| Compound | Symmetry | Case | Functional | Remark | Result |
|---|---|---|---|---|---|
| ScPtNiGa | P63mc | - | PET-OMat-S (machine-learned potential) | - | shear modulus (VRH average) 44.41 GPa; E_Hill 119.3 GPa; C11 196.2 GPa; C12 104.2 GPa; C13 88.61 GPa; C33 184.9 GPa |
| C17H13F3O5S | P-1 | at 2 GPa | DD-r²SCANH | - | calculated minimum direct band gap 3.437 eV |
| ordered CdS0.8Se0.2 | I4/m | - | PET-OMat-S (machine-learned potential) | - | C44 32.41 GPa; polycrystalline Poisson's ratio ν (Hill average) 0.296; speed of sound (longitudinal, polycrystalline) 4.385 km s⁻¹; transverse sound velocity vt of the polycrystalline aggregate 2.362 km s⁻¹; Debye temperature from elastic constants 282.6 K |
| hafnium zirconium cadmium carbide HfZrCdC | Amm2 | +2.25% shear strain between [100] and [010] | SevenNet-0 (machine-learned potential) | - | E_strained − E_unstrained 1.145 meV/atom; shear stress τ 0.921 GPa |
| CoCu15 intermetallic | P-6m2 | - | HSE12s | - | electronic density of states near the Fermi level (within about 0.4 eV) 0.233 states/eV per atom; spin polarization around the Fermi energy -2.44 %; largest on-site spin moment 2.124 μB |
| LaYAl2 | P4/mmm | - | DFT-PBEsol | - | unit-cell parameter a 3.653 Å; lattice parameter c 7.349 Å; mass density 4.770 g/cc; mean nearest-neighbour distance 3.125 Å; d_min(Al–any atom) 3.077 Å |
| ordered ZnGa0.5In0.5 | Pmma | - | HISS | - | calculated electronic band gap 0.00 eV |
| C2H4P4 | Cc | at 3 GPa | r²SCAN+D3(BJ) | - | calculated electronic band gap 1.06 eV |
| barium yttrium copper germanide BaYCu2Ge2 | P-3m1 | - | PET-OMat-S (machine-learned potential) | - | ΔEf -0.55 eV per atom |
| strontium lanthanum iron oxide Sr2LaFe3O9 | P-3m1 | +0.5% biaxial strain in the (0001) plane | PBEsol+DMFT | - | maximum dynamically screened moment of a d shell in the paramagnetic state 3.989 μB; largest instantaneous d-shell magnetic moment 4.116 μB |
| silver copper aluminum sulfide AgCuAl2S4 | I-42m | - | DFT-PBEsol | - | hole effective mass mh* harmonically averaged over directions 0.542 m0 |
| Ta6W intermetallic | C2/m | +3% biaxial strain in the (010) plane | DFT-PBEsol | - | electronic density of states near the Fermi level (within about 0.2 eV) 1.152 states/eV per atom; E_strained − E_unstrained 24.10 meV/atom; mean in-plane stress σ∥ (positive = tensile) 7.048 GPa |
| BiSb3As4Te4 | Cm | - | PBEsol+D3(BJ) | - | calculated electronic band gap 0.00 eV |
| Ti2Cu2GeSiSb2 | P-4m2 | - | PET-OMat-S (machine-learned potential) | - | ΔEf -0.26 eV per atom |
| tetragonal InTe | I4/mcm | -1.6% biaxial strain in the (100) plane | r²SCANh | - | E_strained − E_unstrained 2.831 meV/atom; mean in-plane stress σ∥ (positive = tensile) -0.861 GPa |
| potassium bismuth tin oxide KBiSn2O6 | R3 | - | MACE-MPA-0 (machine-learned potential) | - | C44 57.76 GPa; polycrystalline Poisson's ratio ν (Hill average) 0.265; speed of sound (longitudinal, polycrystalline) 5.091 km s⁻¹; transverse sound velocity vt of the polycrystalline aggregate 2.879 km s⁻¹; Debye temperature from elastic constants 395.2 K |
| RePd5 | Cmmm | - | MACE-MPA-0 (machine-learned potential) | - | lowest optical phonon frequency at Γ (imaginary shown as negative) 82.21 cm-1 |
| Cs2CrBr6 | Fm-3m | +3% uniaxial strain along [110] | DFT-r2SCAN | - | electronic density of states near the Fermi level (within about 0.2 eV) 1.594 states/eV per atom; spin polarization around the Fermi energy 50.22 %; largest on-site spin moment 2.899 μB; E_strained − E_unstrained 0.686 meV/atom; axial stress under uniaxial loading (tensile positive) 0.281 GPa |
| lanthanum cobalt hydride LaCoH5 | Immm | at 6 GPa | DFT-r2SCAN | - | average volume per atom 8.3 Å³/atom |
| Hf2N (dihafnium nitride) | I41/amd | +2.4% uniaxial strain along [110] | DFT-PBEsol | - | average volume per atom 15.3 Å³/atom |
| manganese copper oxide Mn7CuO8 | P4/mmm | - | DFT-r2SCAN | not the ground state | K0 163 GPa |
| PtAg3 intermetallic | I4/mmm | - | DFT-HSE06 | - | ΔEf -0.01 eV per atom |
| In2Ga2AsSb3 | R-3m | -2.25% uniaxial strain along [0001], other dimensions held | DFT-r2SCAN | doubtful | electronic density of states near the Fermi level (within about 0.2 eV) 0.550 states/eV per atom |
| Ag2CuPO4 | P1 | +0.8% uniaxial strain along [001] | LAK | - | hole effective mass mh* harmonically averaged over directions 2.857 m0 |